DFT results

Calculations on Mg<sub>2</sub>Cd<sub>2</sub>Se<sub>3</sub>Te(11-20) (R3m, No. 160) (8.7 Å film) with MACE-MPA-0+D3(BJ) (machine-learned potential) yield a surface energy γ of 0.46 J m⁻².
Calculations on Ru<sub>4</sub>Ir<sub>5</sub>(100) (I4/mmm, No. 139) (8.1 Å film) with PET-OMAD-S (machine-learned potential) yield a surface energy γ of 3.24 J m⁻².
Calculations on Ni<sub>2</sub>Cu<sub>13</sub>(001) (P-1, No. 2) (13.9 Å film) with HSE06 (remark: doubtful: it includes the strain energy of another functional's geometry) yield a surface energy γ of 1.91 J m⁻².
With HISS+SOC, we obtain for Sr<sub>8</sub>N<sub>4</sub>O(001) (F-43m, No. 216) (16.2 Å film) (remark: doubtful: it includes the strain energy of another functional's geometry) a surface energy γ of 0.50 J m⁻².
With HSE06, we obtain for the (110) surface of Pd5Sn (Cmme) (4.5 Å film) (remark: doubtful: it includes the strain energy of another functional's geometry) a surface energy γ of 1.27 J m⁻².
With HSE06, we obtain for NiAu<sub>2</sub>Zn<sub>3</sub>(110) (P4/mmm, No. 123) (8.5 Å film) (remark: doubtful: it includes the strain energy of another functional's geometry) a surface energy γ of 1.05 J m⁻².
With PBEsol, we obtain for the (010) surface of HfMoSb4 (Cm) (7.2 Å film) a surface energy γ of 1.34 J m⁻².
Calculations on Sc<sub>2</sub>Mn<sub>2</sub>Ga<sub>2</sub>C(100) (C2/m, No. 12) (4.3 Å film) with r2SCAN (remark: doubtful: the reference from which the result counts may be unsound) yield a surface energy γ of 1.46 J m⁻².